First-principles data

Cr(110) on Ti-ended Ti2AlN(0001) (211 MAX structure) | r2SCAN+rVV10 | separation work: 4.69 J/m^2 | min(W_sep, 2γ_metal): 4.69 J/m^2 | θc: 60.2 deg | film–substrate separation: 2.37 Å
Fm-3m BaSe(100) on Pmc21 AlGaN2(010) [wurtzite (10-10)] | r2SCAN+rVV10 | ideal work of separation (W_sep): 0.742 J/m^2 | closest atomic contact across the interface: 2.58 Å | interfacial dipole shift: -1.55 eV
β-Ga2O3/β-Al0.75In0.25GaO3 on β-In0.25Ga1.75O3(010) | a dielectric-dependent hybrid + spin-orbit coupling | CBM of β-Al₀.₇₅In₀.₂₅GaO₃ relative to β-Ga₂O₃: 0.521 eV | computed bandgap of β-Ga₂O₃: 4.86 eV | computed bandgap of β-Al₀.₇₅In₀.₂₅GaO₃: 5.39 eV
Hf-terminated SrHfO₃(101) (orthorhombic perovskite structure)/Ir(001) interface | r2SCAN+rVV10 with HSE06 band edges | electron injection barrier: 3.13 eV
Ba₂SnO₄(001)/CaZn₂As₂(0001) junction | r2SCAN+rVV10 | ideal work of separation (W_sep): 0.763 J/m^2 | closest atomic contact across the interface: 1.87 Å | interfacial dipole shift: -2.50 eV
CrSc₂C₃ [Pbam], transition: Curie | r2SCAN linear response | Curie temperature TC in the mean-field approximation (linear-response method): 309 K | θCW (linear response): 309 K | energy width of the spin-wave dispersion from a linear-response (LR) calculation: 393 meV
ZnIn₂Se₄(100)/PbZrO₃(001) junction | r2SCAN+rVV10 | ideal work of separation (W_sep): 0.298 J/m^2 | closest atomic contact across the interface: 2.73 Å | interfacial dipole shift: -0.0377 eV
AlP(111)A/Na₂O(111) heterojunction | r2SCAN+rVV10 with HSE06 band edges | VBM of AlP relative to Na₂O: 2.84 eV | CBM of AlP relative to Na₂O: 1.51 eV
RbN₃(101)/ZrSiO₄(110) heterojunction | r2SCAN+rVV10 with HSE06 band edges | VBM of RbN₃ relative to ZrSiO₄: 1.35 eV | CBM of RbN₃ relative to ZrSiO₄: 0.422 eV
Ta(110)/SrGeO₃(111̄) junction | r2SCAN+rVV10 | closest atomic contact across the interface: 2.01 Å | interfacial dipole shift: 1.83 eV
SrPd₂(111)/MoSe₂(0001) junction | r2SCAN+rVV10 (remark: this method failed a lab check: work of separation) | ideal work of separation (W_sep): 1.12 J/m^2
Ba4Bi2O [I4mm] | r2SCAN+rVV10 | net magnetization: 0.00 μB per atom
FePt(001)/KNiF₃(100) junction | r2SCAN+rVV10 | closest atomic contact across the interface: 2.08 Å | interfacial dipole shift: 0.356 eV
LiCoO₂(101̄4)/HoN(100) heterojunction, coincidence cell 2 | r2SCAN+rVV10 with HSE06 band edges (remark: 4f levels left out) | VBM of LiCoO₂ relative to HoN: -2.04 eV | CBM of LiCoO₂ relative to HoN: 1.39 eV
1L-InOBr/1L-HfSe₂ | HSE06 with r2SCAN's spin-orbit shift | computed bandgap of HfSe₂: 1.13 eV | computed bandgap of InOBr: 3.65 eV
ZnGa₂Se₄(100)/InGaP₂(001) [zincblende (100)] heterojunction | r2SCAN+rVV10 with HSE06 band edges | VBM of ZnGa₂Se₄ relative to InGaP₂: -0.989 eV | CBM of ZnGa₂Se₄ relative to InGaP₂: -0.341 eV